Computed values

α-cristobalite SiO2(101) with 4.9 single silanols per nm², band of the O-C stretch of CH3 bonded to O (mixed with the Hf-O stretch of O bonded to C and Hf; the highest in wavenumber of 3 such; one mode per cell) at the reacting site before the step O-Hf(OMe)3* + H2O → O-Hf(OH)(OMe)2* + MeOH (earlier: Hf(OMe)4 monomer binds at O-H and loses OMe as MeOH), 1.6 nm² cell by GGA-PBEsol (remark: not checked against measurements; rough, from few k-points) -> infrared band strength per cell, summed over the two in-plane axes 150 km/mol